{"compound": "Ag2CsKS4Zr", "space_group": "P2", "system": "under biaxial strain of +2.4% in the (010) plane, other dimensions fixed", "method": "r2SCAN+D3(BJ)-ATM", "calculated smallest direct gap [eV]": 2.789}